{"formula": "AlBN₂", "sg": "P3m1, trigonal", "xc": "PET-MAD-S 1.6 (machine-learned potential)", "energy of formation [eV per atom]": -1.11}
{"formula": "Cu₅MgS₅Se", "sg": "P3m1, trigonal", "case": "-0.75% biaxial strain parallel to (0001)", "xc": "MS-PBEl", "density of states within about 0.4 eV of the Fermi level [states/eV per atom]": 0.681, "energy relative to the unstrained cell [meV/atom]": 1.157, "mean in-plane stress, positive in tension [GPa]": -0.796}